First-principles data

1. freestanding ZrO2 membrane with (011) faces and 8 cation layers, derived from the polar oIII polymorph (Pca2_1), polar axis c, 1×2 cell, with 1 × (F⁻ added on the positive face and O replaced by F on the negative face) per 76 Å² cell: PBEsol on r2SCAN+rVV10 geometries (remark: not checked against measurements; it may have no barrier to the lower form; only metastable) vacuum level difference between the polar faces (positive minus negative) -0.09 eV